Calculated properties

r²SCAN run on tetragonal AlAuPt₂ (P4/mmm) finished: electric field gradient Vzz at Pt = -15.2 ×10²¹ V/m², platinum electric field gradient (EFG) asymmetry parameter = 0.38, electric field gradient Vzz at Au = -15.2 ×10²¹ V/m², gold electric field gradient (EFG) asymmetry parameter = 0.00, magnitude of CQ(Au) = 200 MHz, highest pure quadrupole resonance frequency of gold = 100 MHz
HSE run on amorphous Zr₃₃.₃₃O₆₆.₆₇, substitutional chromium impurity at the zirconium site, site average (remark: this method missed its lab check; a learned potential made the glass; only 1 of 6 sites gave a value) finished: Et − EV, vertical transition +2 → +1 = 2.80 eV, vertical charge transition level below the CBM, charge +2 to +1 = 2.44 eV
r2SCAN with HSE06 band edges run on diamond cubic Si (Fd-3m), Si vacancy (remark: In silicon the first supercell misses the pairing of the vacancy's bonds. The larger one starts from its structures, and may miss that too, so +1 can come out stable, which it isn't) finished: ε(0/1-) − Ev = 0.85 eV, Ec − ε(0/1-) = 0.30 eV
r2SCAN+SOC run on tetragonal MnCrV (I4mm) finished: orbital moment per Cr atom (M ∥ c) = -0.011 Bohr magnetons, orbital moment per Mn atom (M ∥ c) = 0.010 Bohr magnetons, μ_orb of Cr (spins ∥ a) = -0.012 Bohr magnetons, μ_orb of Mn (spins ∥ a) = 0.008 Bohr magnetons
r2SCAN+rVV10 run on orthorhombic UAuPb₂S₅ (Cmc2₁), Mössbauer signal from 197Au nuclei finished: Au quadrupole splitting = -2.54 mm/s, electric field gradient Vzz at Au = -21.9 ×10²¹ V/m², gold electric field gradient (EFG) asymmetry parameter = 0.77
r²SCAN run on tetragonal AuCu₃Pt₂ (P4/mmm) finished: electric field gradient Vzz at Pt = 4.59 ×10²¹ V/m², platinum electric field gradient (EFG) asymmetry parameter = 0.00, electric field gradient Vzz at Au = 7.84 ×10²¹ V/m², gold electric field gradient (EFG) asymmetry parameter = 0.00, magnitude of CQ(Au) = 104 MHz, highest pure quadrupole resonance frequency of gold = 51.9 MHz
r²SCAN run on triclinic NiAg₂GeS₄ (P1) finished: hole effective mass at 17° from the normal to the ac plane = 0.20 mₑ, valence-band hole effective mass at an angle of 8° to a = 1.1 mₑ
r2SCAN+SOC run on monoclinic InTeS (P2₁/c), mobile electrons (remark: The undoped crystal's own electrons and holes change the coefficient by 10 μV/K or more up to 10¹⁹ per cm³ at 300 K, up to 10²⁰ at 600 K and up to 10²⁰ at 900 K, and the second set's often at heavier doping and lower temperature too. Those values, of which some even have their sign reversed, hang on the gap, and on giving electrons and holes the same relaxation time. r2SCAN usually makes a gap too narrow. HSE06 gives these bands a gap of 0.46 eV) finished: S (900 K, doping 1e+18 cm⁻³) = 17 μV K⁻¹, S (900 K, doping 1e+19 cm⁻³) = 1 μV K⁻¹
r²SCAN run on monoclinic CdS₂O₇ (P2₁/c), 300 K finished: phonon thermal conductivity (κph) = 1.1 W/m·K, isotope-pure lattice thermal conductivity (LTC) = 1.1 W/m·K, lattice thermal conductivity of a polycrystal with 100 nm grains = 0.94 W/m·K, phononic thermal diffusivity = 0.56 mm²/s, heat-capacity-weighted anharmonic linewidth (% of frequency) = 3.9
r2SCAN shifted to the HSE06 gap run on triclinic TiMnCsS₃ (P1̄) finished: photon energy at which the direct absorption coefficient reaches 10 μm⁻¹ = 2.24 eV
r2SCAN+U+rVV10 run on triclinic MnHgK₂Cl₆ (P1̄) finished: mean-field transition temperature TMF = 34 K, energy width of the spin-wave spectrum = 6.1 meV, spin-wave velocity vsw (maximum) = 4.6 km s⁻¹
r²SCAN run on monoclinic HgCu₂SiSe₃S (Cm) finished: S a-axis RMS displacement at 298 K = 0.098 Å, rms displacement u_rms of S along [010] at T = 298 K = 0.105 Å, rms displacement of S along c at 298 K = 0.090 Å
r²SCAN run on 6H-perovskite Ru₂NiBa₃O₉ finished: Curie–Weiss temperature = -27 K
r²SCAN run on trigonal IrCrCaO₆ (P3̄1c), Mössbauer signal from 193Ir nuclei finished: Ir quadrupole splitting = 1.43 mm/s, electric field gradient Vzz at Ir = 8.36 ×10²¹ V/m², iridium electric field gradient (EFG) asymmetry parameter = 0.85
r²SCAN run on orthorhombic GaLa₄N₂ (Cmcm) finished: E_form = -1.03 eV per atom
r2SCAN+SOC run on tetragonal Ga₂MnSe₄ (I4̄) finished: Mn orbital magnetic moment (spin quantization axis along [0.11 0.34 1]) = 0.013 Bohr magnetons, Mn orbital magnetic moment (spin quantization axis along [1 0.23 −0.05]) = 0.011 Bohr magnetons
r2SCAN+SOC run on monoclinic GeNb₂O₆ (C2/c), mobile electrons finished: peak τ-scaled power factor σS²/τ at 900 K = 28 ×10¹⁰ W/(m K² s)
r²SCAN run on orthorhombic OsUCd₂O₈ (Cmmm) finished: electric field gradient Vzz at Os = 6.74 ×10²¹ V/m², osmium electric field gradient (EFG) asymmetry parameter = 0.51, magnitude of CQ(Os) = 140 MHz, highest pure quadrupole resonance frequency of osmium = 73.1 MHz
r2SCAN+SOC run on monoclinic Ru₃NiCr (P2₁/m) finished: Ni orbital magnetic moment (spin quantization axis along b) = 0.016 Bohr magnetons, Cr orbital magnetic moment (spin quantization axis along [3 0 2̄]) = 0.008 Bohr magnetons, Ni orbital magnetic moment (spin quantization axis along [3 0 2̄]) = 0.022 Bohr magnetons
r²SCAN run on Pb2OsO6 (P21/c), 189Os Mössbauer spectrum finished: quadrupole coupling eQV_zz at the Os site = 2.66 mm/s, electric field gradient Vzz at Os = 3.74 ×10²¹ V/m², osmium electric field gradient (EFG) asymmetry parameter = 0.85
r²SCAN run on monoclinic Np₃HgTl₂O₁₂ (C2/m) finished: electric field gradient Vzz at Hg = -57.9 ×10²¹ V/m², mercury electric field gradient (EFG) asymmetry parameter = 0.08, magnitude of CQ(Hg) = 542 MHz, highest pure quadrupole resonance frequency of mercury = 271 MHz
r2SCAN with HSE06 band edges run on Hf2ON2 (P1), O on N's site, site 1a at 0.98 0.2 0.92, in the growth that favours it most (remark: further charges may be stable) finished: E_form at the VBM (q = +1) = -2.01 eV
r²SCAN run on KAuZrS3 (P21/m) finished: magnitude of CQ(Au) = 317 MHz, highest pure quadrupole resonance frequency of gold = 159 MHz
r2SCAN+rVV10 run on triclinic AuAg₃Te₂ (P1̄) finished: electric field gradient Vzz at Au = -25.1 ×10²¹ V/m², gold electric field gradient (EFG) asymmetry parameter = 0.51, magnitude of CQ(Au) = 332 MHz, highest pure quadrupole resonance frequency of gold = 173 MHz